Calculated properties

Within HISS+SOC, PdRh2 (space group P-3m1, trigonal) is found to have a computed E_gap of 0.00 eV.
Within SevenNet-l3i5 (machine-learned potential), Fe2MnGe (space group Fm-3m, cubic) is found to have a formation energy from the elements of -0.17 eV per atom.
Within DFT (r2SCAN), a Hf_Nb center in Nb2Ta6Ti (space group P-3m1, trigonal) (1 out of 8) is found to have a substitutional energy of 0.41 eV.
A Ba_Ac center in BiAcNa2Se4 (space group P2/m, monoclinic) (1 out of 4) was studied in DFT-PBEsol, where its substitutional energy equals 1.99 eV.
Within DFT-PBEsol, CoZr2Sc (space group Pnma, orthorhombic) is found to have an elastic-constant Debye temperature T_D of 282.7 K.
Within PET-OMat-S (machine-learned potential), Pb4Sr2TeSe5 (space group C2, monoclinic) is found to have a shear modulus (VRH average) of 22.05 GPa, a Hill Young's modulus E_H of 56.28 GPa, a max. Γ phonon freq. (computed cell) of 139.0 1/cm, a formation energy referenced to the Immm phases of SrPb2Te3 and SrPb2Se3 of 8.564 meV/atom, an isotropic Poisson ratio (VRH) of 0.276 and a longitudinal sound speed in the polycrystalline material of 3.263 km/s.
Within DFT (LDA), a Si_P center in Ga6N3P2As (space group C222, orthorhombic) (1 out of 4) (remark: doubtful) is found to have a total spin magnetic moment of the cell of 0.000 μ_B and a maximum spin magnetic moment on a single atom of 0.000 μ_B.
Sb substituting for Te (site 1 of 2) in Cd4HgS3Te2 (space group Cm) (1 in 6) was studied in hybrid DFT (HSE06), where its computed occupied-unoccupied gap equals 0.000 eV.
the strontium cobalt tungstate (100) surface (space group I4/m, tetragonal) (8.3 Å slab) was studied in DFT (r2SCAN) (remark: not the ground state), where its electron affinity equals 4.23 eV.
the ordered Mg0.5Zn0.5O (100) surface (space group Pmma, orthorhombic) (6.4 Å slab) was studied in hybrid DFT (HSE06), where its electron affinity equals 2.22 eV.
A Pb_Ga center (3-fold site) in Ga5InSr3Ba2 (space group P-6m2, hexagonal) (1 out of 20) was studied in DFT-PBEsol, where its substitutional energy equals 0.10 eV.
Within hybrid DFT (HSE06), the (100) surface of HfZrSn (space group Pnma) (11.7 Å film) is found to have a computed E_gap of 0.00 eV.
A Se_As center in Ga2In2AsSb3 (space group P3m1, trigonal) (1 out of 4) was studied in DFT (r2SCAN) (remark: doubtful), where its total spin magnetic moment of the cell equals 0.448 μ_B and its maximum spin magnetic moment on a single atom equals 0.042 μ_B.
A Sc_Y center in Ir4MnY2Si3 (space group P-4m2, tetragonal) (1 out of 8) was studied in PBEsol+DMFT (remark: not the ground state), where its max. long-lived d moment (PM state) equals 3.172 μ_B and its maximum short-time (τ = 0) d-shell moment equals 3.424 μ_B.
A neutral V_Sr center in Pd2Ca2Sr (space group P4/mbm, tetragonal) (30-atom supercell, referenced to the pure elements) was studied in hybrid DFT (HSE06) (remark: doubtful: it includes the strain energy of another functional's geometry), where its formation energy equals 1.08 eV.
A Si_P center in InNa3P2O8 (space group C2/m, monoclinic) (1 out of 8) was studied in hybrid DFT (HSE06), where its unit-cell edge length a equals 8.717 Å, its lattice constant b equals 5.502 Å, its cell parameter along the c axis equals 7.036 Å, its ⟨d_NN⟩ (dopant site, 4-fold coordination) equals 1.627 Å and its change in average atomic volume equals 0.675 %.